Computed values

ThCa2Te4 (Cmmm) was studied in r2SCAN, where its static permittivity equals 12.3.
Zn5S3TeSe (P1) was studied in r2SCAN, where its mean electronic relative permittivity equals 6.174 and its long-wavelength refractive index (mean over directions) equals 2.485.
InIr2Mg (P4/mmm) was studied in PET-OMat-S (machine-learned potential), where its shear modulus (Hill average) equals 82.27 GPa, its Young's modulus (Hill average) equals 212.0 GPa, its elastic constant C11 equals 286.8 GPa, its elastic constant C12 equals 81.88 GPa, its elastic constant C13 equals 129.7 GPa and its elastic constant C33 equals 246.6 GPa.
Within r2SCAN, Al2GaP2As (P3m1) (+2.25% (0001) biaxial strain) is found to have an energy relative to the unstrained cell of 12.22 meV/atom and a mean in-plane stress, positive in tension of 4.024 GPa.
Within LDA, Ga3B2P5 (Imm2) (same cell size and shape as Ga3B2As5) is found to have a calculated smallest direct gap of 0.983 eV.
Within HSE12s, V3CN2 (Immm) is found to have a calculated band gap of 0.00 eV.
Within PBEsol, Ga2Cu2Ge (P-3m1) is found to have a resistivity times mean free path, ρλ (along c) of 9.132 10⁻¹⁶ Ω m².
ordered Hf0.75Ti0.25O2 (C2/m) was studied in MGGAC, where its calculated smallest direct gap equals 3.183 eV.